Relaxed structures from a DFT study of Ni on Al's site in GaAlAs2 (P-4m2)

They can include metastable forms and reference structures, such as a clean host or a free molecule. Learned potentials proposed many of the starting structures, and made any amorphous part.

A periodic cell (Al23As48Ga24Ni, charge -2, atomic moments summing to 0.9 μB), relaxed in r2SCAN:
96
Lattice="8.0284 0 -11.3381 4.0142 12.0426 -5.6691 8.0284 4.0142 11.3381" pbc="T T T"
Al 10.055 10.042 -14.168
As 14.054 12.174 -12.885
As 10.044 8.025 -12.753
As 10.055 12.053 -12.764
Ga 12.125 12.049 -11.399
Ga 8.026 3.936 -11.28
Ga 8.038 8.008 -11.322
Ga 12.054 8.012 -11.319
Ga 8.051 12.042 -11.346
As 8.043 5.998 -9.906
As 12.027 5.996 -9.912
As 8.029 10.033 -9.916
As 12.049 10.042 -9.933
As 16.054 14.047 -9.943
As 8.09 1.971 -9.84
Ni 10.032 2.067 -8.552
Al 6.033 6.015 -8.499
Al 6.022 10.049 -8.491
Al 10.051 10.034 -8.514
Al 14.052 10.028 -8.518
Al 10.037 5.968 -8.45
As 10.031 3.917 -7.14
As 6.04 4.005 -7.095
As 6.027 8.03 -7.087
As 10.033 8.029 -7.097
As 14.042 8.027 -7.09
As 6.022 12.044 -7.072
As 10.049 12.037 -7.11
As 14.061 12.041 -7.106
Ga 4.038 4.008 -5.675
Ga 8.091 4.037 -5.698
Ga 11.977 4.029 -5.704
Ga 4.019 8.039 -5.657
Ga 8.037 8.042 -5.652
Ga 12.029 8.026 -5.663
Ga 16.058 12.038 -5.669
Ga 12.05 12.056 -5.686
Ga 8.053 12.1 -5.648
As 8.03 2.01 -4.277
As 4.023 10.049 -4.251
As 12.041 10.048 -4.256
As 8.026 10.054 -4.254
As 16.075 14.055 -4.253
As 4.022 2.003 -4.243
As 4.012 6.016 -4.245
As 8.02 6.032 -4.236
As 12.045 6.024 -4.241
As 16.061 10.028 -4.24
As 12.06 14.05 -4.241
Al 10.033 2.006 -2.865
Al 2.014 2.003 -2.816
Al 6.047 2.008 -2.842
Al 2.013 6.003 -2.813
Al 6.022 6.027 -2.824
Al 10.032 6.035 -2.838
Al 14.039 6.03 -2.826
Al 10.027 10.049 -2.839
Al 14.044 10.033 -2.832
Al 6.026 10.094 -2.812
Al 14.067 14.046 -2.839
As 2.007 4.003 -1.394
As 6.009 4.013 -1.42
As 10.03 4.013 -1.438
As 14.04 4.005 -1.442
As 6.014 8.043 -1.428
As 10.023 8.039 -1.418
As 14.061 8.035 -1.409
As 14.057 12.04 -1.414
As 10.028 12.052 -1.423
Ga 7.956 12.05 -0.064
Ga 8.022 4.002 -0.012
Ga 12.037 4.024 -0.018
Ga 16.034 4.068 0.021
Ga 8.011 8.027 0.005
Ga 12.036 8.024 -0.007
Ga 12.03 12.037 -0.006
Ga 4.018 3.93 0.057
As 8.011 6.01 1.419
As 12.023 6.021 1.423
As 8.03 10.049 1.407
As 12.047 10.03 1.425
As 12.046 14.05 1.419
As 3.95 1.968 1.503
Al 5.995 2.006 2.796
Al 6.002 6.008 2.837
Al 10.02 6.019 2.83
Al 14.074 6.021 2.791
Al 10.029 10.035 2.828
Al 10.018 14.047 2.814
As 6.006 4.004 4.248
As 10.04 4.012 4.248
As 10.04 8.029 4.249
As 10.039 12.042 4.247
Ga 8.014 4.018 5.659
Ga 8.024 8.021 5.669
As 8.029 6.019 7.102

A periodic cell (Al23As48Ga24Ni, atomic moments summing to 2.2 μB), relaxed in r2SCAN:
96
Lattice="8.0284 0 -11.3381 4.0142 12.0426 -5.6691 8.0284 4.0142 11.3381" pbc="T T T"
Al 10.034 6.021 -14.171
As 10.033 8.027 -12.757
As 10.037 12.044 -12.759
As 14.05 12.113 -12.815
Ga 12.058 12.059 -11.358
Ga 8.047 0.018 -11.312
Ga 8.044 3.992 -11.317
Ga 8.026 8.024 -11.334
Ga 12.042 8.035 -11.339
Ga 8.028 12.04 -11.338
As 8.115 2.007 -9.856
As 8.031 6.013 -9.914
As 12.047 6.02 -9.925
As 8.027 10.033 -9.915
As 12.045 10.048 -9.925
As 16.058 14.048 -9.915
Al 6.055 2.008 -8.501
Ni 10.039 2.009 -8.493
Al 10.042 6.001 -8.506
Al 6.02 10.036 -8.502
Al 10.034 10.03 -8.506
Al 14.047 10.034 -8.506
Al 14.05 14.049 -8.503
As 10.031 3.946 -7.142
As 6.025 4.017 -7.093
As 6.017 8.028 -7.091
As 10.031 8.018 -7.089
As 14.049 8.028 -7.09
As 6.021 12.045 -7.091
As 10.027 12.038 -7.085
As 14.046 12.04 -7.09
Ga 4.015 4.016 -5.672
Ga 8.041 4 -5.685
Ga 12.026 3.997 -5.691
Ga 4.013 8.03 -5.665
Ga 8.023 8.034 -5.667
Ga 12.038 8.02 -5.67
Ga 12.038 12.043 -5.669
Ga 16.052 12.041 -5.669
Ga 8.015 12.06 -5.652
As 8.036 6.016 -4.257
As 12.038 6.006 -4.257
As 4.017 2.007 -4.247
As 8.026 2.005 -4.242
As 4.013 6.019 -4.246
As 4.009 10.039 -4.243
As 8.032 10.04 -4.245
As 12.043 10.03 -4.25
As 16.054 10.033 -4.247
As 12.028 14.048 -4.246
As 16.051 14.051 -4.248
Al 2.007 2.009 -2.836
Al 6.02 2.009 -2.827
Al 6.023 6.021 -2.84
Al 10.037 6.02 -2.835
Al 14.045 6.014 -2.833
Al 10.037 10.033 -2.834
Al 14.051 10.03 -2.83
Al 6.022 10.056 -2.836
Al 14.042 14.046 -2.834
Al 18.059 14.05 -2.832
As 2.009 4.013 -1.419
As 6.01 4.017 -1.412
As 10.036 4.014 -1.419
As 14.063 4.015 -1.408
As 6.021 8.035 -1.425
As 10.034 8.026 -1.419
As 14.059 8.02 -1.414
As 10.028 12.042 -1.423
As 14.046 12.04 -1.419
Ga 4 3.991 0.023
Ga 8.025 4.011 -0.001
Ga 12.047 4.018 0
Ga 8.024 8.027 0
Ga 12.046 8.021 0
Ga 12.035 12.04 0
Ga 8.009 12.053 -0.019
As 8.032 6.019 1.421
As 12.061 6.019 1.429
As 8.021 10.041 1.413
As 12.039 10.031 1.419
As 12.041 14.05 1.421
As 3.934 2 1.479
Al 5.993 2.006 2.833
Al 6.021 6.021 2.833
Al 10.044 6.022 2.835
Al 10.031 10.043 2.83
Al 14.049 10.036 2.831
Al 10.038 14.052 2.839
As 6.02 4.014 4.244
As 10.036 4.013 4.246
As 10.035 8.033 4.243
As 10.035 12.045 4.251
Ga 8.026 4.015 5.667
Ga 8.027 8.027 5.669
As 8.024 6.02 7.092

A periodic cell (Al11As24Ga12Ni, charge -1, atomic moments summing to 1.6 μB), relaxed in r2SCAN:
48
Lattice="-4.0142 -8.0284 -5.6691 4.0142 -8.0284 5.6691 -8.0284 4.0142 5.6691" pbc="T T T"
Ga -4.001 -7.984 -5.623
Al -2.004 -10.07 -2.827
Al -5.967 -6.01 -2.846
Ni -2.004 -6.007 -2.708
As -1.999 -8.044 -1.513
As -2.019 -3.987 -1.492
As -1.999 -12.068 -1.417
As -6.014 -8.024 -1.433
As -6.027 -4.01 -1.414
Ga 0.001 -12.087 0.047
Ga -3.968 -8.035 -0.046
Ga -0.038 -8.047 -0.037
Ga -8.031 -3.98 0.042
Ga -3.983 -3.995 -0.031
Ga -0.051 -3.994 -0.03
As -4.017 -10.035 1.41
As 0.004 -10.037 1.425
As -8.026 -6.036 1.415
As -4.007 -6.021 1.391
As -0.006 -6.024 1.387
As -4.036 -1.999 1.423
As 0.001 -2.005 1.42
As 0.127 -14.052 1.507
As -8.151 -2.016 1.498
Al -6.018 -10.038 2.842
Al -2.006 -10.039 2.833
Al -6.011 -6.027 2.823
Al -2.004 -6.024 2.817
Al 1.995 -6.026 2.825
Al -6.074 -2.014 2.815
Al -2.013 -1.999 2.82
Al 2.003 -9.993 2.857
As -2.026 -8.029 4.246
As -6.019 -4.018 4.243
As -2.008 -4.012 4.232
As -6.044 -0.003 4.234
As -6.019 -12.041 4.259
As -6.034 -8.028 4.251
As 2.015 -7.998 4.267
Ga -4.021 0 5.646
Ga -4.034 -8.075 5.704
Ga -0.009 -8.019 5.666
Ga -4.008 -4.025 5.672
Ga 0.001 -4.021 5.663
As -4.019 -6.032 7.096
As 0.018 -6.02 7.101
As -4.013 -2.005 7.085
Al -2.003 -6.012 8.508

A periodic cell (Al11As24Ga12Ni, charge +2, net moment 1 μB), relaxed in HSE06:
48
Lattice="-4.0142 -8.0284 -5.6691 4.0142 -8.0284 5.6691 -8.0284 4.0142 5.6691" pbc="T T T"
Ga -3.997 -8.004 -5.646
Al -6.028 -6.007 -2.838
Ni -2.008 -6.027 -2.741
As -2.005 -8.063 -1.498
As -6.024 -8.035 -1.457
As -2.017 -4.001 -1.49
As -1.993 -12.068 -1.389
As -6.062 -3.985 -1.401
Ga -4.024 -8.017 -0.051
Ga -8.068 -4.004 0.039
Ga -4.033 -4.037 -0.042
As -4.007 -10.028 1.396
As -0.02 -10.025 1.429
As -8.01 -6.04 1.414
As -4.011 -6.035 1.4
As -0.02 -6.036 1.411
As -4.01 -2.015 1.4
As -0.008 -2.019 1.395
As 0.094 -14.031 1.565
As -8.121 -2.001 1.564
Al -6.01 -10.014 2.822
Al -2.03 -10.008 2.839
Al -10.028 -6.088 2.771
Al -6.012 -6.028 2.833
Al -2.022 -6.028 2.833
Al -6.017 -2.028 2.821
Al -2.008 -2.028 2.812
As -5.999 -4.028 4.248
As -2.001 -4.02 4.234
As -5.998 -0.005 4.237
As -6.022 -12.01 4.266
As -6.011 -8.036 4.272
As -2.034 -8.029 4.282
As 2.004 -7.991 4.296
Ga -8.028 -4.002 5.61
Ga -8.02 -0.037 5.603
Ga -3.994 -0.021 5.648
Ga -8.006 -8.027 5.69
Ga -4.038 -8.024 5.716
Ga -0.019 -8.018 5.675
Ga -3.993 -4.004 5.656
Ga -0.007 -4.012 5.656
As -3.999 -6.002 7.113
As -0.001 -6.007 7.1
As -4.005 -2.011 7.092
Al -1.997 -6.008 8.521
Al -6.022 -5.949 8.463
Al -6.022 -2.004 8.469

A periodic cell (Al11As24Ga12Ni, charge +1), relaxed in HSE06:
48
Lattice="-4.0142 -8.0284 -5.6691 4.0142 -8.0284 5.6691 -8.0284 4.0142 5.6691" pbc="T T T"
Ga -4.005 -7.99 -5.621
Al -6.144 -6.005 -2.811
As -1.999 -7.891 -1.578
As -2.018 -4.17 -1.57
As -1.995 -12.029 -1.401
As -6.034 -8.034 -1.447
As -6.074 -3.982 -1.398
Ga -3.998 -7.989 -0.075
Ga -4.007 -4.062 -0.075
Ga 0.006 -12.051 0.05
Ga -8.01 -8.047 0.01
Ga -8.053 -3.987 0.085
As -4.006 -10.005 1.379
As -0.043 -10.006 1.403
As -7.996 -6.036 1.436
As -4.015 -6.029 1.405
As -0.016 -6.035 1.425
As -3.938 -2.036 1.36
As -0.003 -2.03 1.367
As -0.036 -14.031 1.624
As -7.996 -2.008 1.644
Ni -10.039 -2.007 2.67
Al -5.998 -10.014 2.84
Al -2.036 -10.012 2.839
Al -10.03 -6.018 2.772
Al -2.025 -6.032 2.842
Al -5.886 -2.034 2.839
Al -1.979 -2.022 2.817
Al -5.999 -6.036 2.862
As -2.01 -4.018 4.238
As -5.988 -0.012 4.242
As -6.013 -12.005 4.292
As -6.014 -8.043 4.3
As -2.042 -8.035 4.286
As 2.007 -8.03 4.282
As -5.985 -4.027 4.26
Ga -8.044 -3.974 5.591
Ga -8.041 -0.064 5.583
Ga -0.016 -8.024 5.67
Ga -3.992 -4.011 5.686
Ga -0.01 -4 5.658
Ga -4.033 -8.049 5.757
As -4.013 -6.014 7.128
As -0.067 -6.006 7.08
As -4.003 -2.01 7.115
Al -6.048 -6.02 8.463
Al -2.02 -6.002 8.55
Al -6.025 -2.005 8.492

A periodic cell (Al11As24Ga12Ni, charge +1), relaxed in HSE06:
48
Lattice="-4.0142 -8.0284 -5.6691 4.0142 -8.0284 5.6691 -8.0284 4.0142 5.6691" pbc="T T T"
Ga -4.025 -8 -5.635
Al -6.121 -6.013 -2.826
As -2.002 -7.942 -1.528
As -2.01 -4.115 -1.524
As -2.005 -12.031 -1.411
As -6.03 -8.034 -1.442
As -6.057 -3.992 -1.407
Ga -3.999 -8.006 -0.061
Ga -4.005 -4.054 -0.061
Ga -0.012 -12.047 0.031
Ga -8.01 -8.049 0.013
Ga -8.044 -4.004 0.065
As -4.014 -10.016 1.396
As -0.036 -10.018 1.412
As -8.004 -6.04 1.438
As -4.015 -6.034 1.405
As -0.006 -6.03 1.42
As -3.946 -2.03 1.375
As 0.004 -2.024 1.38
As -0.055 -14.033 1.545
As -7.957 -2.001 1.552
Ni -10.033 -2.008 2.666
Al -2.034 -10.01 2.839
Al 1.977 -10.035 2.818
Al -10.034 -6.014 2.799
Al -2.015 -6.022 2.829
Al 2.004 -6.019 2.828
Al -5.904 -2.031 2.841
Al -1.976 -2.022 2.818
Al -6.001 -10.018 2.854
Al -6.002 -6.032 2.856
As -2.012 -4.019 4.243
As -5.991 -0.012 4.25
As -6.019 -12.016 4.296
As -6.014 -8.034 4.298
As -2.03 -8.021 4.274
As 1.997 -8.027 4.273
As -5.995 -4.027 4.264
Ga -8.052 -3.988 5.608
Ga -8.04 -0.044 5.6
Ga -4.018 -8.028 5.735
Ga -0.013 -8.021 5.674
Ga -3.997 -4.008 5.688
Ga -0.009 -4.002 5.658
As -4.021 -6.007 7.129
As -0.064 -6.006 7.089
As -4 -2.011 7.122
Al -2.027 -6.007 8.546

A periodic cell (Al11As24Ga12Ni, net moment 3 μB), relaxed in HSE06 with forces of up to 0.13 eV/Å left:
48
Lattice="-4.0142 -8.0284 -5.6691 4.0142 -8.0284 5.6691 -8.0284 4.0142 5.6691" pbc="T T T"
Al -5.989 -6.016 -2.85
Ni -2.001 -6.01 -2.766
As -2.014 -8.016 -1.469
As -1.998 -12.048 -1.411
As -6.022 -8.02 -1.432
As -6.034 -4.015 -1.421
As -2.013 -4.017 -1.45
Ga 0.009 -16.025 0.016
Ga 0.013 -12.072 0.023
Ga -4.012 -12.043 0.001
Ga -4.006 -8.026 -0.016
Ga -0.017 -8.027 -0.026
Ga -8.039 -3.986 0.019
Ga -4.015 -4.012 -0.015
As -4.011 -10.033 1.417
As -0.009 -10.039 1.41
As -8.025 -6.017 1.412
As -4.017 -6.02 1.414
As -0.005 -6.026 1.417
As -4.02 -2.006 1.422
As -0.01 -1.997 1.409
As 0.101 -14.051 1.5
As -8.125 -2.005 1.491
Al -6.018 -10.03 2.837
Al -2.006 -10.036 2.838
Al -10.036 -6.035 2.81
Al -6.021 -6.018 2.834
Al -2.012 -6.022 2.835
Al -6.053 -2.012 2.813
Al -2.011 -2.003 2.833
As -6.02 -12.041 4.247
As -6.021 -8.026 4.249
As -2.015 -8.031 4.249
As -6.023 -4.009 4.24
As -2.006 -4.012 4.243
As -6.021 -0.007 4.236
As 2.009 -8.024 4.258
Ga -8.037 -0.004 5.65
Ga -4.021 -8.055 5.688
Ga -0.005 -8.028 5.67
Ga -4.015 -4.015 5.665
Ga -4.015 -0.002 5.661
As -4.006 -6.027 7.086
As 0.01 -6.022 7.093
As -4.011 -2.008 7.089
Al -6.02 -6.007 8.479
Al -2 -6.022 8.505
Al -6.023 -2.006 8.493

A periodic cell (Al11As24Ga12Ni, charge -1, net moment 2 μB), relaxed in HSE06 with forces of up to 0.12 eV/Å left:
48
Lattice="-4.0142 -8.0284 -5.6691 4.0142 -8.0284 5.6691 -8.0284 4.0142 5.6691" pbc="T T T"
Al -2.002 -9.995 -2.818
Al -6.068 -6.02 -2.846
As -2 -7.933 -1.494
As -2.001 -4.113 -1.492
As -2.016 -12.032 -1.434
As -6.018 -8.024 -1.421
As -6.029 -4.018 -1.425
Ga -0.021 -16.02 0.028
Ga -0.027 -12.073 0.028
Ga -8.023 -8.023 0.01
Ga -3.968 -8.024 -0.034
Ga -0.04 -8.033 -0.031
Ga -8.009 -3.974 0.045
Ga -3.974 -4.018 -0.045
Ga -0.037 -4.014 -0.032
As -4.017 -10.029 1.42
As -0.004 -10.037 1.413
As -8.018 -6.018 1.434
As -4.018 -6.018 1.409
As 0.001 -6.023 1.407
As -3.973 -2.016 1.406
As 0.018 -2.003 1.408
As -0.043 -14.047 1.475
As -8.001 -2.004 1.504
Ni -10.053 -2.005 2.722
Al -2.005 -10.039 2.835
Al -2.008 -6.021 2.821
Al 1.996 -6.021 2.832
Al -5.97 -2.009 2.824
Al -1.981 -1.997 2.829
Al 1.988 -10.074 2.859
Al -6.015 -10.031 2.859
Al -6.009 -6.026 2.852
As -2.014 -8.025 4.241
As 2.001 -8.034 4.239
As -2.012 -4.012 4.239
As -6.017 -12.034 4.279
As -6.022 -8.03 4.28
As -6.015 -4.011 4.254
As -6.015 -0.006 4.252
Ga -4 -8.064 5.713
Ga -0.004 -8.03 5.666
Ga -4.014 -4.02 5.682
Ga -0.004 -4.01 5.668
As -4.03 -6.025 7.108
As -0.046 -6.02 7.088
As -4.009 -2.007 7.103
Al -2.029 -6.013 8.531

A periodic cell (Al11As24Ga12Ni, charge -2, net moment 1 μB), relaxed in HSE06:
48
Lattice="-4.0142 -8.0284 -5.6691 4.0142 -8.0284 5.6691 -8.0284 4.0142 5.6691" pbc="T T T"
Al -5.99 -6.024 -2.865
Al -2.014 -9.987 -2.782
As -1.997 -4.119 -1.492
As -2.021 -12.039 -1.436
As -6.014 -8.022 -1.412
As -2.01 -7.966 -1.44
As -6.007 -4.029 -1.42
Ga -0.025 -15.999 0.044
Ga -0.028 -12.103 0.028
Ga -0.057 -8.062 -0.008
Ga -8.035 -8.007 0.004
Ga -3.962 -8.05 -0.008
Ga -7.997 -3.953 0.036
Ga -3.943 -4.011 -0.037
Ga -0.062 -3.99 -0.025
As -4.026 -10.052 1.439
As 0.006 -10.065 1.426
As -8.034 -6.004 1.44
As -4.011 -6.023 1.42
As 0.003 -6.019 1.399
As -4 -2.011 1.422
As 0.011 -1.993 1.427
As 0.042 -14.04 1.474
As -8.062 -1.99 1.469
Al -1.997 -10.056 2.838
Al -6.015 -6.027 2.844
Al -1.995 -6.02 2.821
Al 1.986 -6.025 2.837
Ni -10.031 -2.065 2.792
Al -6.039 -2.002 2.796
Al -1.995 -1.99 2.835
Al 1.996 -10.101 2.879
Al -6.026 -10.048 2.861
As -2.002 -8.025 4.228
As 2.01 -8.046 4.23
As -6.042 -4.007 4.242
As -2.017 -4.011 4.246
As -6.033 -0.005 4.247
As -6.026 -12.046 4.279
As -6.025 -8.035 4.261
Ga -3.992 -8.08 5.692
Ga 0.005 -8.032 5.666
Ga -4.037 -4.021 5.675
Ga -0.004 -4.028 5.678
As -4.029 -6.032 7.095
As -0.016 -6.033 7.109
As -4.019 -2.002 7.098
Al -2.027 -6.016 8.52

A periodic cell (Al11As24Ga12Ni, charge -3), relaxed in HSE06:
48
Lattice="-4.0142 -8.0284 -5.6691 4.0142 -8.0284 5.6691 -8.0284 4.0142 5.6691" pbc="T T T"
Al -5.945 -6.021 -2.903
Al -2.011 -9.969 -2.76
As -2.006 -7.89 -1.528
As -1.992 -4.152 -1.529
As -2.015 -12.045 -1.438
As -6.001 -8.004 -1.413
As -5.99 -4.043 -1.432
Ga -3.914 -3.985 -0.058
Ga -0.098 -8.068 -0.041
Ga -8.035 -7.996 -0.01
Ga -3.917 -8.05 -0.039
Ga -0.097 -3.963 -0.027
Ga -7.981 -3.928 0.045
Ga -0.028 -15.975 0.051
Ga -0.028 -12.142 0.056
As 0.02 -10.069 1.415
As -4.023 -10.049 1.445
As -8.041 -6 1.437
As -4.017 -6.012 1.394
As 0 -6.017 1.373
As -4.01 -1.996 1.439
As 0.027 -1.972 1.437
As 0.151 -14.063 1.518
As -8.163 -2.004 1.522
Al -1.978 -10.067 2.832
Al -6.014 -6.023 2.837
Al -2 -6.017 2.8
Al 1.978 -6.019 2.821
Ni -10.03 -2.008 2.829
Al -6.082 -1.989 2.775
Al -1.988 -1.97 2.831
Al 1.985 -10.102 2.906
Al -6.026 -10.047 2.87
As -2.002 -8.024 4.215
As 2 -8.026 4.222
As -6.051 -3.996 4.236
As -2.017 -4.006 4.236
As -6.02 -12.054 4.282
As -6.026 -8.026 4.268
As -6.052 -0.004 4.252
Ga -3.989 -8.113 5.715
Ga 0.002 -8.03 5.661
Ga -4.043 -4.031 5.669
Ga 0 -4.021 5.673
As -4.046 -6.039 7.101
As -0.014 -6.028 7.103
As -4.015 -2 7.085
Al -2.031 -6.018 8.518

A periodic cell (Al11As24Ga12Ni, charge +3), relaxed in HSE06:
48
Lattice="-4.0142 -8.0284 -5.6691 4.0142 -8.0284 5.6691 -8.0284 4.0142 5.6691" pbc="T T T"
Al -5.973 -6.002 -2.772
Ni -1.988 -6.022 -2.71
As -2.008 -8.024 -1.528
As -2.051 -4.041 -1.509
As -1.986 -12.058 -1.377
As -6.023 -8.036 -1.442
As -6.058 -3.968 -1.385
Ga -4.01 -12.039 -0.006
Ga -4.033 -8.011 -0.035
Ga -11.984 -4.033 0.005
Ga -8.099 -4.048 0.004
Ga -4.05 -4.031 -0.008
As -3.988 -10.023 1.39
As -0.015 -10.013 1.437
As -8.028 -6.043 1.407
As -3.999 -6.032 1.407
As -0.016 -6.04 1.437
As -4.068 -2.008 1.419
As -0.05 -2.029 1.398
As 0.212 -14.021 1.544
As -8.238 -2.011 1.514
Al -6.007 -10.01 2.794
Al -2.025 -10.004 2.844
Al -10.051 -6.097 2.759
Al -6.019 -6.017 2.806
Al -2.047 -2.03 2.829
Al -2.02 -6.028 2.852
Al -6.082 -2.03 2.87
As -6.021 -12.019 4.215
As -6.007 -8.024 4.233
As -6.012 -4.039 4.249
As -2.001 -4.02 4.247
As -6.021 0.005 4.235
As -2.027 -8.034 4.295
As 2.021 -7.998 4.315
Ga -8.023 -3.989 5.622
Ga -8.025 -0.061 5.62
Ga -4.012 -0.031 5.648
Ga -7.971 -7.981 5.668
Ga -4.056 -7.989 5.681
Ga -0.007 -8.023 5.683
Ga -3.993 -4.005 5.659
As -3.985 -6.005 7.108
As 0.071 -6.01 7.093
As -4.012 -2.01 7.088
Al -6.006 -5.95 8.463
Al -1.958 -6.023 8.491
Al -6.009 -2.007 8.482

A periodic cell (Al11As24Ga12Ni, charge +3), relaxed in HSE06:
48
Lattice="-4.0142 -8.0284 -5.6691 4.0142 -8.0284 5.6691 -8.0284 4.0142 5.6691" pbc="T T T"
Al -5.988 -6.001 -2.791
Ni -2.003 -6.025 -2.679
As -1.991 -8.078 -1.497
As -2.045 -3.985 -1.481
As -1.989 -12.061 -1.384
As -6.019 -8.033 -1.439
As -6.061 -3.975 -1.384
Ga -4.016 -8.018 -0.046
Ga -11.993 -4.022 0.007
Ga -8.09 -4.028 0.015
Ga -4.044 -4.021 -0.016
As -3.998 -10.024 1.396
As -0.01 -10.018 1.444
As -8.023 -6.041 1.406
As -3.995 -6.03 1.401
As -0.012 -6.04 1.423
As -4.058 -2.006 1.421
As -0.036 -2.023 1.403
As 0.153 -14.016 1.529
As -8.192 -2.01 1.52
Al -6.014 -10.016 2.798
Al -2.025 -10.011 2.842
Al -10.042 -6.101 2.764
Al -6.011 -6.023 2.801
Al -2.013 -6.031 2.842
Al -2.036 -2.024 2.821
Al -6.07 -2.026 2.855
As -6.022 -12.018 4.23
As -6.013 -8.025 4.241
As -6.009 -4.038 4.246
As -1.997 -4.016 4.24
As -6.023 0.006 4.239
As -2.032 -8.032 4.293
As 2.02 -7.991 4.309
Ga -8.024 -4.008 5.621
Ga -3.989 -4.008 5.649
Ga -8.034 -0.046 5.614
Ga -4.009 -0.028 5.639
Ga -7.985 -7.994 5.669
Ga -4.056 -8.007 5.689
Ga -0.007 -8.026 5.675
Ga 0.005 -4.014 5.662
As -3.99 -6.003 7.104
As 0.047 -6.014 7.094
As -4.016 -2.01 7.082
Al -1.971 -6.019 8.494
Al -6.005 -5.945 8.467
Al -6.013 -2.006 8.478

A periodic cell (Al11As24Ga12Ni, charge +1, net moment 2 μB), relaxed in HSE06:
48
Lattice="-4.0142 -8.0284 -5.6691 4.0142 -8.0284 5.6691 -8.0284 4.0142 5.6691" pbc="T T T"
Al -5.993 -6.017 -2.852
Ni -2.004 -6.007 -2.769
As -1.999 -12.05 -1.409
As -6.02 -8.024 -1.429
As -2.011 -8.011 -1.442
As -6.036 -4.006 -1.416
As -2.018 -4.012 -1.424
Ga -4.011 -8.024 -0.017
Ga -8.04 -3.991 0.007
Ga -4.024 -4.014 -0.011
As -4.011 -10.038 1.417
As -0.006 -10.045 1.42
As -8.023 -6.018 1.421
As -4.019 -6.023 1.423
As -0.01 -6.023 1.422
As -4.029 -2 1.427
As -0.009 -1.996 1.423
As 0.093 -14.049 1.506
As -8.126 -2.01 1.504
Al -6.018 -10.03 2.824
Al -2.008 -10.03 2.832
Al -10.03 -6.025 2.802
Al -6.022 -6.022 2.838
Al -2.015 -6.024 2.834
Al -6.056 -2.013 2.815
Al -2.016 -2.009 2.831
As -6.019 -12.036 4.247
As -6.022 -4.014 4.248
As -2.007 -4.016 4.242
As -6.02 0.001 4.244
As -6.02 -8.036 4.251
As -2.02 -8.033 4.257
As 2.014 -8.025 4.264
Ga -8.035 -4.011 5.643
Ga -8.03 -0.005 5.643
Ga -8.011 -12.018 5.672
Ga -8.013 -8.053 5.676
Ga -4.024 -8.057 5.681
Ga -0.007 -8.029 5.66
Ga -4.012 -4.009 5.655
Ga -0.002 -4.013 5.66
Ga -4.01 -0.001 5.651
As -4 -6.025 7.086
As 0.014 -6.02 7.093
As -4.012 -2.005 7.088
Al -6.012 -6.013 8.462
Al -1.996 -6.021 8.498
Al -6.022 -2.007 8.479

A periodic cell (Al11As24Ga12Ni, net moment 1 μB), relaxed in HSE06:
48
Lattice="-4.0142 -8.0284 -5.6691 4.0142 -8.0284 5.6691 -8.0284 4.0142 5.6691" pbc="T T T"
Al -6.065 -6.026 -2.843
As -2.001 -7.922 -1.457
As -2.003 -4.125 -1.456
As -2.018 -12.026 -1.426
As -6.027 -8.03 -1.418
As -6.027 -4.019 -1.416
Ga -0.019 -16.034 0.011
Ga -0.024 -12.073 0.014
Ga -8.021 -8.027 0.017
Ga -3.988 -8.014 -0.024
Ga -0.02 -8.022 -0.023
Ga -8.011 -3.979 0.037
Ga -3.99 -4.042 -0.025
As -4.016 -10.03 1.412
As -0.018 -10.043 1.413
As -8.012 -6.012 1.444
As -4.021 -6.029 1.441
As -0.002 -6.026 1.431
As -3.983 -2.019 1.407
As 0.009 -2.007 1.414
As -0.047 -14.052 1.473
As -8.007 -2.008 1.514
Ni -10.058 -2.01 2.719
Al 1.992 -10.092 2.82
Al -6.009 -10.036 2.848
Al -2.014 -10.044 2.833
Al -10.029 -5.973 2.829
Al -2.009 -6.023 2.841
Al 2.002 -6.023 2.829
Al -5.975 -2.016 2.828
Al -1.992 -2.006 2.829
Al -6.014 -6.035 2.869
As 1.999 -8.054 4.239
As -2.015 -8.038 4.247
As -2.013 -4.011 4.25
As -6.018 -12.033 4.282
As -6.022 -8.049 4.284
As -6.012 -4.014 4.261
As -6.006 -0.006 4.257
Ga -8.042 -0.019 5.641
Ga -4 -8.072 5.704
Ga -0.005 -8.034 5.663
Ga -4.014 -4.022 5.684
Ga -0.007 -4.015 5.67
As -4.018 -6.037 7.107
As -0.039 -6.027 7.096
As -4.007 -2.012 7.11
Al -2.024 -6.016 8.529

A periodic cell (Al11As24Ga12Ni, charge +2, net moment 1 μB), relaxed in DD-RSH-CAM:
48
Lattice="-4.0142 -8.0284 -5.6691 4.0142 -8.0284 5.6691 -8.0284 4.0142 5.6691" pbc="T T T"
Al -6.028 -6.011 -2.864
Ni -2.009 -6.041 -2.731
As -6.014 -8.034 -1.457
As -2 -12.062 -1.411
As -2.004 -8.137 -1.412
As -6.045 -3.997 -1.412
As -2.008 -3.937 -1.418
Ga 0.002 -16.024 0.012
Ga -4.021 -8.043 -0.03
Ga -8.05 -3.998 0.018
Ga -4.024 -4.015 -0.028
As -4.022 -10.049 1.428
As -8.008 -6.037 1.416
As -4.003 -6.035 1.409
As -0.015 -6.032 1.405
As -4.007 -1.995 1.419
As 0.005 -2.001 1.42
As 0.031 -14.029 1.496
As -0.009 -10.048 1.454
As -8.055 -2 1.494
Al -6.025 -10.022 2.829
Al -2.026 -10.012 2.836
Al -10.02 -6.07 2.785
Al -6.009 -6.031 2.82
Al -2.009 -6.022 2.821
Al -6.019 -2.017 2.807
Al -2 -2.023 2.81
As -6.011 -4.028 4.237
As -2.003 -4.018 4.232
As -6.005 0 4.239
As -6.029 -12.017 4.265
As -6.013 -8.032 4.26
As -2.033 -8.02 4.265
As 2.005 -7.993 4.27
Ga -8.027 -4.033 5.635
Ga -4.002 -4.004 5.646
Ga -8.02 -0.004 5.626
Ga -3.992 -0.016 5.638
Ga -8.019 -8.035 5.671
Ga -4.029 -8.026 5.699
Ga -0.017 -8.011 5.661
Ga -0.006 -4.017 5.652
As -4.008 -5.999 7.113
As -0.021 -6.011 7.115
As -4.012 -2.01 7.097
Al -6.019 -5.967 8.482
Al -2.016 -6.005 8.519
Al -6.03 -2.002 8.466
